formula	symmetry	method	remark	electron effective mass [m_0]
Cd$_{3}$S$_{2}$Se$_{4}$Zn$_{3}$	P3m1, no. 156	MS-B86bl	-	0.12
ordered Ba$_{0.5}$Ca$_{0.5}$LiP	P$\bar{3}$m1, no. 164	HISS	-	0.47
ordered CdPbSe$_{0.5}$S$_{1.5}$	C2, no. 5	HISS	-	0.18
CsH$_{6}$IrPb	P3m1, no. 156	DFT (PBEsol)	-	0.96
Cl$_{2}$F$_{4}$Rb$_{2}$S	I4/m, no. 87	r2SCAN meta-GGA	doubtful	1.83
NaIBr2	P63/mmc	r2SCAN meta-GGA	-	0.44
S$_{4}$SrW	I4$_{1}$/a, no. 88	r2SCAN+SOC	-	0.94
Ba$_{2}$In$_{2}$P$_{4}$Sr	C2/m, no. 12	SOGGA	doubtful: the gap is so narrow that the bands may be inverted	0.26
MgN$_{2}$Sn	I4$_{1}$/amd, no. 141	SG4	-	0.18
Ca$_{2}$LaO$_{6}$Ta	C2/m, no. 12	r2SCAN meta-GGA	-	0.81
ordered Mg$_{0.25}$Cd$_{0.5}$Zn$_{0.25}$Te	Pmm2, no. 25	r2SCAN+D3(BJ)	-	0.13
Zn5S2Te3	I-4m2	r2SCAN meta-GGA	-	0.14
LaNbSe$_{4}$	C2/c, no. 15	r2SCAN meta-GGA	doubtful: the gap is so narrow that the bands may be inverted	0.42
ordered GaP$_{0.2}$As$_{0.8}$	Imm2, no. 44	DFT (PBEsol)	-	0.04
F$_{6}$KTa	R$\bar{3}$, no. 148	r2SCAN meta-GGA	doubtful	8.01
HgZn4S4Te	R3m	r2SCAN+rVV10	-	0.14
MgZn2SSeTe	P1	rMS-RPBEl	-	0.17
ordered InSbTe$_{0.5}$Se$_{2.5}$	Pm, no. 6	BEEF-vdW	-	0.21
BaCaS$_{3}$Sr	C2/m, no. 12	r2SCAN meta-GGA	doubtful	0.44
AgCl$_{4}$K$_{3}$	Cmmm, no. 65	WC	-	0.44
HgZn4SeTe4	Cm	vdW-DF3-opt2	doubtful: the gap is so narrow that the bands may be inverted	0.04
HfSn2GeO8	Cmmm	SCAN+rVV10	-	0.29
Ca$_{3}$O$_{4}$V	Cmmm, no. 65	HISS	not the ground state; doubtful	0.55
Sc$_{2}$Se$_{3}$	Pnma, no. 62	rVV10	doubtful: the gap is so narrow that the bands may be inverted	0.66